First-principles data

At the GGA-PBEsol level, Ag₃Sn₄ (0 0 1) in C2/m, #12 (film thickness 5.5 Å) shows a computed VBM–CBM gap of 0.00 eV. At the vdW-DF2 level, Pd₅AgZn₄ in P4/mmm, #123 shows a density of states within about 0.4 eV of the Fermi energy of 0.261 states/eV per atom. According to r2SCAN+D3(BJ)-ATM, F on the O site (F_O) (site 2 of 2) in nine-layer rhombohedral BaRuO₃ (1 in every 18 substituted) (remark: doubtful: it includes the strain energy of another functional's geometry) has a substitution energy E_sub of -1.02 eV. According to GGA-PBEsol, Y₂RhSi₂ in P4/mbm, #127 has an atomic volume of 18.6 Å³/atom.